crystal  case  method  remark  thermochemical threshold energy at 0 K [eV]
the gas-phase ion-pair formation e⁻ + n-C3F7I → CF3CF2CFI⁺ + F⁻ + e⁻  parent molecule: heptafluoro-1-iodopropane  ωB97M-V//ωB97X-D3(BJ)  not checked against measurements  10.03
gas-phase ion-pair dissociation e⁻ + CrOCl2 → CrOCl⁺ + Cl⁻ + e⁻  -  ωB97M-V//ωB97X-D3(BJ)  not checked against measurements; a ground state's spin is unsure  9.25
gas-phase dissociative ionization e⁻ + Ir(Me-amd)(C2H4) → Ir(Me-amd) + C2H4⁺ + 2 e⁻  Me-amd: N,N'-dimethylacetamidinato  r2SCAN-D4//ωB97X-D3(BJ)  not checked against measurements  12.93
gas-phase dissociative ionization e⁻ + SbMe2(NHMe) → SbMe(NHMe) + CH3⁺ + 2 e⁻  -  r2SCAN-D4//ωB97X-D3(BJ)  not checked against measurements  12.36
gas-phase dissociative electron attachment e⁻ + Hf(NMe2)2(OiPr) → Hf(NMe2)2 + OiPr⁻  -  PBE0-D3(BJ)//ωB97X-D3(BJ)  not checked against measurements  3.38
the gas-phase dissociative electron attachment e⁻ + Ca(OH) → Ca + OH⁻  -  r2SCAN-D4//ωB97X-D3(BJ)  not checked against measurements  2.77
gas-phase ion-pair formation e⁻ + Ru(cod)(CO) → Ru(CO)⁻ + cod⁺ + e⁻  cod: 1,5-cyclooctadiene  ωB97M-V//ωB97X-D3(BJ)  not checked against measurements  10.11
gas-phase DI channel e⁻ + MnOF → 2e⁻ + MnF⁺ + O  -  ωB97M-V//ωB97X-D3(BJ)  not checked against measurements; spin-contaminated  11.96
gas-phase dissociative ionization e⁻ + SiH2(SiMe3) → SiH2 + SiMe3⁺ + 2 e⁻  -  r2SCAN-D4//ωB97X-D3(BJ)  not checked against measurements  9.05
reaction AsCl2Br(g) + e⁻ → AsClBr⁻(g) + Cl(g)  -  B2GP-PLYP-D3(BJ)//ωB97X-D3(BJ)  not checked against measurements; a ground state's spin is unsure  1.30
gas-phase dissociative ionization e⁻ + Te(NMe2)(OH) → Te(NMe2)⁺ + OH + 2 e⁻  -  PBE0-D3(BJ)//ωB97X-D3(BJ)  not checked against measurements  10.10
gas-phase dissociative electron attachment e⁻ + SiEtF2 → SiF2⁻ + C2H5  -  B2GP-PLYP-D3(BJ)//ωB97X-D3(BJ)  not checked against measurements  1.36
the gas-phase dissociative ionization e⁻ + PtCl2(CO)2 → PtCl(CO)2 + Cl⁺ + 2 e⁻  -  B2GP-PLYP-D3(BJ)//ωB97X-D3(BJ)  not checked against measurements  16.24
Zn(NH2) + Cl⁺ + 2e⁻ channel in the electron ionization of gas-phase ZnCl(NH2)  -  r2SCAN-D4//ωB97X-D3(BJ)  not checked against measurements  17.58
the gas-phase dissociative ionization e⁻ + SiO(OH) → Si(OH) + O⁺ + 2 e⁻  -  r2SCAN-D4//ωB97X-D3(BJ)  not checked against measurements  19.60
formation of SiH3⁻ and neutral SiH3 by electron attachment to gas-phase Si2H6  -  r2SCAN-D4//ωB97X-D3(BJ)  not checked against measurements  1.74